PBEsol+DMFT run on Mn₃Cd₁₁ [C2/m] finished: largest screened d-shell local moment in the paramagnetic phase = 3.420 Bohr magnetons, largest instantaneous d-electron local moment = 3.535 Bohr magnetons